Computed values

Q: What does r²SCAN give for a neutral Va_Nb center (6-fold site) in a sheet of Nb2CSSe (35-atom cell)?
A: The thickness t measured between outermost atomic centres is 5.778 Å, the avg. 1NN radial relaxation around the defect (+ outward, − inward) is 0.010 Å and the largest displacement of a host atom is 0.145 Å.